NaAsH₂ in Cm, no. 8 / r²SCAN / calculated smallest direct gap 2.045 eV